Computed values

Mg4P2Se (P4/mmm)
functional: r2SCAN+rVV10
D(E) averaged from about 0.4 eV below to about 0.4 eV above E_F: 0.361 states/eV per atom

Si4C3Ge (Amm2), neutral Cu interstitial, 32-atom cell
functional: SCAN
D(E) averaged from about 0.4 eV below to about 0.4 eV above E_F: 0.134 states/eV per atom

α-ditantalum carbide (P-3m1), neutral interstitial C (C_i), under -1.5% of biaxial strain in the (0001) plane, 27-atom cell
functional: PBE
D(E) averaged from about 0.4 eV below to about 0.4 eV above E_F: 0.269 states/eV per atom

Ru2Ni (P-3m1), substitutional Co impurity at the Ru site (Co_Ru), 12.5% Co
functional: PBEsol
D(E) averaged from about 0.4 eV below to about 0.4 eV above E_F: 1.317 states/eV per atom